At the optB88-vdW//r2SCAN+rVV10 level, the reaction N-H* + Ru(tmm)(CO)3 → N-Ru(CO)3(tmm·H)* (Ru(tmm)(CO)3 = tricarbonyl(trimethylenemethane)ruthenium) at a full inhibitor layer of acetylacetone (enol) (bound by Hacac + NH2* → C5H7O2* + NH3; 3.4 per nm²) on NH2/NH-terminated amorphous Si3N4 (4.3 NH2/nm², 4.3 NH/nm²) (surface cell area 1.16 nm²) (remark: not checked against measurements; from a constrained structure, not a true saddle; its edge-sharing tetrahedra may be unusually reactive; one patch of a glass that a learned potential made; the slab has a lower form) shows a transition-state energy (relative to the separated reactants) of 3.36 eV, an activation barrier (from the adsorbed state) of 4.00 eV and a shift of the transition-state energy by the inhibitor (inhibited less uninhibited surface, each at its best site) of 3.23 eV.
According to a collision-limit estimate on PBE0-D3(BJ), the gas-phase reaction AsH2(tBu) → AsH2 + tBu (remark: not checked against measurements) has a log10 of an upper bound on the high-pressure rate constant in s⁻¹ (200 °C) of -5.5, a log10 of an upper bound on the high-pressure rate constant in s⁻¹ (300 °C) of -1.2 and a log10 of an upper bound on the high-pressure rate constant in s⁻¹ (400 °C) of 1.8.
According to rev-vdW-DF2//r2SCAN+rVV10, the reaction O-H* + HfCl4 → O-HfCl3* + HCl at a full inhibitor layer of trimethoxy(phenyl)silane (bound by SiPh(OMe)3 + H* → SiC8H11O2* + CH4O; 2.5 per nm²), less one molecule per cell, on a-HfO2 slab with 6.7 surface OH per nm² (surface cell area 1.19 nm²) (remark: not checked against measurements; one patch of a glass that a learned potential made; the reference layer relaxed to a lower form) has a transition-state energy (relative to the separated reactants) of -0.48 eV, an activation barrier (from the adsorbed state) of 1.63 eV, a shift of the transition-state energy by the inhibitor (inhibited less uninhibited surface, each at its best site) of 0.84 eV, a reaction energy (from the separated reactants to the adsorbed products) of -1.45 eV and a reaction energy (from the separated reactants to the separated products) of -1.05 eV.
According to ωB97M-V/C-PCM//B3LYP-D4, the aqueous cleavage of the Si-O bond of Si(NHSiH3)2(OH)-OSiH3 (a cluster model of silicon oxynitride) by HF (3 further explicit waters, etchant at 1 mol/L, associative path) (remark: this method missed its lab check) has a Gibbs energy barrier at 25 °C (largest rise from the reactants or any minimum reached first) of 61.4 kJ/mol and a log10 of the Eyring rate per bond in s⁻¹ (25 °C, 1 mol/L of etchant) of 2.0.
According to DD-r2SCAN, a Si–vacancy defect pair (Si_Zr–Vac_O) in monoclinic zirconia (space group P2_1/c, #14) (lowest-energy configuration for each charge state) (remark: not checked against measurements) has a relaxation volume (charge 0) of 3.8 Å³, a slope of the formation energy with tensile biaxial strain in the (001) plane (charge 0) of 45 meV/% and a slope of the formation energy with tensile strain under uniaxial stress along [100] (charge 0) of -1 meV/%.
At the rev-vdW-DF2 level, AlH[MeC(NMe)2] on the Co(0001) surface (Me-amd: N,N'-dimethylacetamidinate) shows a Al-H bond length within the adsorbate of 1.91 Å.
According to PBE0-D3(BJ) on r2SCAN+rVV10 geometries, the reaction Si-H + HF → Si-F + H2 of one molecule with one Si-H bond in a-SiC:H with 42 at.% H (modeled as Si40C44H60) (for one typical Si–H bond of length 1.51 Å, with Si bound to 1 H and 3 C and the departing H bound to 1 Si) (remark: the glass is a bond-switching model) has a theoretical gap of the cell at Γ (before the molecule comes) of 4.57 eV, a theoretical gap of the cell at Γ (with the molecule beside it, before it reacts) of 4.56 eV, a theoretical gap of the cell at Γ (at the transition state) of 4.55 eV and a theoretical gap of the cell at Γ (in the product) of 4.56 eV.
At the r2SCAN+rVV10 level, the etch step (*Ge)2(*GeH)GeH + MeOH(g) → (*Ge)2(*GeH)Ge(OCH3) + H2(g) (MeOH replacing H) on dimerized Ge(100)-(2×1) with one terminal Ge-H bond per dimer atom (cell area 1.28 nm²) (remark: its k-points omit Γ, so the gap may be too wide) shows a theoretical gap of the thin slab with its surface states (before the step) of 1.39 eV, a theoretical gap of the thin slab with its surface states (at the transition state) of 1.37 eV and a theoretical gap of the thin slab with its surface states (after the step, with any gaseous product gone) of 1.38 eV.
At the HSE06 on r2SCAN geometries level, an In atom (bonded to 5 O and 1 H; to 6 O without the defect; 1.91 Å from the defect) at an O vacancy holding one H (charge +1; as H on metal; the missing O was bonded to 3 In; nearest metals In at 1.9 Å, In at 2.0 Å, In at 2.9 Å, In at 3.6 Å and In at 3.7 Å) in In2O3 (amorphous) (remark: such values missed their lab check, which had only other elements; a learned potential made the glass) shows a quadrupole coupling C_Q of ¹¹⁵In of 156 MHz.
At the r2SCAN on HSE06 geometries level, an O–O defect pair (O_i–O_i) in ordered Hf0.5Zr0.5O2 (space group Pc, #7) (polar orthorhombic phase, Hf and Zr in alternate (001) planes, charge -1, spin 1/2, about C1 symmetry, nucleus: Hf with 8 O at 2.03 to 2.31 Å, 4.31 Å from the atom with the most spin) (remark: this charge is never the stable one) shows a net spin on the atom (in its Voronoi cell) of 0.017 electrons.
At the PBEsol level, randomly distributed Ge_Si substitutional defects in nickel disilicide (NiSi2) (space group Fm-3m, #225) (defect-to-lattice-site ratio 5.8:100, corresponding to 9% of the silicon positions) shows a root-mean-square displacement of the atoms from their lattice sites of 0.04 Å and a largest principal strain against the perfect crystal at equal volume (in any cell, uncertain by up to 2 points) of 0.5 %.
According to r2SCAN+rVV10, a gain peak (mostly the antisymmetric C-H stretch of CH3 bonded to C) in the infrared difference spectrum (after less before, reacting groups only, field normal to the surface, 20 cm-1 line width) of the step Si-H* + Hf(NEtMe)4 → Si-Hf(NEtMe)3* + HNEtMe on Si(100)-(2×1), with one H on each dimer atom (1.2 nm² cell) (remark: the product may have lower forms) has a harmonic wavenumber of 3087 cm-1.
At the HSE06 level, non-defect O atom near the interface of a-InGaZn4O7 with an a-HfO2 overlayer (6.6 Å into the amorphous InGaZn4O7 from interface 2, total charge +1, reaction: O-H → H on another O, sought towards the channel's middle) (remark: one path at one site in one model; not checked against measurements) shows a forward barrier of 0.18 eV, a reverse barrier of 0.45 eV and a reaction energy (final less initial state) of -0.27 eV.
At the LAK on r2SCAN geometries level, a Ga atom (neighbours O at 1.81, 1.82 and 2.00 Å; nearest metal Ga at 2.65 Å; 2.53 Å from the defect) with the most spin in its sphere at an O vacancy holding one H (charge 0; as H on metal; the missing O was bonded to 2 Ga and 2 Zn; nearest metals Zn at 1.7 Å, Ga at 2.1 Å, Zn at 2.4 Å, Ga at 2.5 Å and Ga at 3.5 Å) in amorphous gallium-zinc oxide (2:1 Ga:Zn) (remark: not checked against measurements; a learned potential made the glass; the isotropic part lacks core polarization; this form is never the stable one in HSE06) shows an isotropic ⁶⁹Ga hyperfine coupling of 1628 MHz, a principal ⁶⁹Ga hyperfine value (smallest in size) of 1559 MHz, a principal ⁶⁹Ga hyperfine value (middle in size) of 1567 MHz and a principal ⁶⁹Ga hyperfine value (largest in size) of 1757 MHz.
According to r2SCAN-D4/SMD//B3LYP-D4, aqueous Si–N bond cleavage in SiF3-N(SiH3)2 (Si3N4 cluster model) by H2O with the assistance of HF (associative attack at 1 molar etchant, with 3 more water molecules included explicitly) (remark: this method missed its lab check; the change with temperature is unreliable; a structure keeps a stray imaginary mode; ωB97M-V's Si-N barriers are far below those from measured etch rates) has a log10 of the Eyring rate per bond in s⁻¹ (80 °C, 1 mol/L of etchant) of 2.5.
At the r2SCAN+rVV10 on rev-vdW-DF2 geometries level, an ordered monolayer of the phosphonic acid C12H27O3P (R-PO(OH)2 → RPO3H* + ½ H2, R = dodecyl) on Rh(111) (clean surface) (areal density 4.02 nm⁻², 1-molecule supercell) (remark: this kind of calculation missed its lab check; such changes were mostly too negative) shows a change in work function on coating of -1.80 eV.